Calculated properties

When acetone adsorbed on amorphous HfO2 with 6.7 OH per nm² (1.19 nm² cell) is calculated with HSE06-D3(BJ)//r2SCAN+rVV10 (remark: not checked against measurements; one patch of a glass that a learned potential made), the molecular adsorption energy (negative if bound) is -1.08 eV.